Simulation summary

| Formula | Space group | Theory | Remark | Enthalpy of mixing ΔH_mix from the P-6m2 end members Pt2BiSn and Au2BiSn [meV per atom] |
|---|---|---|---|---|
| PtAuBiSn | P3m1 | DFT (PBE) | doubtful: the cell and its end members may not have kept one structure | -2.130 |